Computed values

Ir(C2H4)2(acac) adsorbed on Ir(111) precovered with 6.2 CH3 per nm², 1.61 nm² cell, acac: acetylacetonate | rev-vdW-DF2 | Ir-C bond length within the adsorbate 2.11 Å | longest C-C bond length within the adsorbate 1.50 Å | Ir-O bond length within the adsorbate 2.04 Å | C-O bond length within the adsorbate 1.29 Å